Calculated properties

compound, symmetry, case, functional, result, expt.
pyrite-type RhSe2, No. 205, -, DFT-LDA, theoretical band gap 0.00 eV, "RhSe2 (IrSe2 structure, Pnma): optical gap = 0.6 eV (polycrystal, n-type)"
CoPtB2, No. 119, "under biaxial strain of +1.5% in the (001) plane, other dimensions fixed", DFT-LDA, density of states within about 0.2 eV of the Fermi level 0.275 states/eV per atom, -